[harmonic transition-state theory on r2SCAN+rVV10//rev-vdW-DF2] *Ta(CH3)2Cl → *Ta(CH3)2 + *Cl on TaSi2(10-12) (Si-terminated) (remark: the same calculation in rev-vdW-DF2 missed its lab check on barriers): log10(k_rev/s⁻¹) at 300 °C, per site at unit coverages = 8.1
[harmonic transition-state theory on r2SCAN+rVV10//rev-vdW-DF2] dissociation of adsorbed Mo(NH2)Br3 into adsorbed Mo(NH2)Br2 and Br on Mo/N-terminated β-Mo2N(001) (remark: the same calculation in rev-vdW-DF2 missed its lab check on barriers): log10(k_rev/s⁻¹) at 300 °C, per site at unit coverages = 8.0
[harmonic transition-state theory on r2SCAN+rVV10//rev-vdW-DF2] dissociation of surface-bound cyclo[CH2CH2CH2CH2CHCH] into cyclo[CH2CH2CH2CHCHCH]* and H* on Al3Ti(110) terminated by Al (remark: the same calculation in rev-vdW-DF2 missed its lab check on barriers; a lower minimum than the products' lies just after the saddle): log10(k_rev/s⁻¹) at 300 °C, per site at unit coverages = 4.9
[harmonic transition-state theory on RPBE//rev-vdW-DF2] WF6(a) + BH2(a) → WF5(a) + BH2F(a) on a W(110) surface (remark: the path may rise further; only an estimate, as no saddle converged; further bonds break past the saddle): log10(k_rev/s⁻¹) at 300 °C, per site at unit coverages = -3.3